With r2SCAN meta-GGA, we obtain for O migration by the interstitial mechanism in TiSi2 (Cmcm) (at the highest saddle for diffusion along [001], O next to 3 Si and 1 Ti) (remark: rough, from a coarse k-mesh) a trace of the relaxation volume tensor of 11.1 Å3.

Calculations on a platinum-for-indium substitution (Pt_In) in c-indium sesquioxide (charge +1, on the In site with 6 O at 2.18 Å, atom: O with 1 Pt at 2.04 Å and 3 In at 2.20 to 2.26 Å, 2.0 Å from the defect) with r2SCAN meta-GGA yield a ground-state Bader charge of O of -1.13 e and a defect-induced change in the Bader charge on oxygen of 0.16 e.

With rev-vdW-DF2 on r2SCAN+rVV10 geometries, we obtain for the reaction Si-O + H2O → Si-OH + H-O of one molecule with one Si-O bond in CaMgSi₂O₆ with an amorphous structure (mean over 3 typical bonds) (remark: the same calculation in r2SCAN+rVV10 missed its lab check on reaction energies; a learned potential made the glass; the search is unsure in glasses with a metal; at some sites the attacked bond doesn't fully break; at some sites it includes a lasting rearrangement of the glass) an E(product) − E(empty glass) − E(free molecule) of 0.42 eV.

With PBE0-D3(BJ)/SMD//B3LYP-D4, we obtain for the breaking of the Ge-Ge bond by HF in aqueous solution (SiGe modeled as the cluster GeH(GeH₃)(SiH₃)-GeH₃) (3 further explicit waters, etchant at 1 mol/L, direct path with no adduct) (remark: this method missed its lab check; the change with temperature is unreliable; ωB97M-V's barriers for Ge and SiGe are far above those from measured etch rates) a log10 of the pseudo-first-order Eyring rate constant per bond in s⁻¹ at 80 °C and 1 mol/L etchant of -13.7.